Computed values

Q: What does r2SCAN give for trigonal Li₂ReI₆ (P-31m) (remark: not the ground state; doubtful)?
A: The conduction-band effective mass is 1.12 m0.

Task: estimate the r2SCAN+D3(BJ) result for orthorhombic copper(I) dicyanamide (Cmcm) (+2% uniaxial strain along [001], other dimensions held) (remark: doubtful: it relaxed to a cell whose proportions differ from the given one's by over 8%).
Answer: conduction-band effective mass 0.37 m0

Task: estimate the mBJ result for orthorhombic titanium orthosilicate (Pmmm) (remark: doubtful).
Answer: conduction-band effective mass 0.82 m0

Q: What does PBEsol+D3(BJ) give for hexagonal GaAlSe₂ (P-6m2) (-3% biaxial strain in the (0001) plane)?
A: The conduction-band effective mass is 0.55 m0.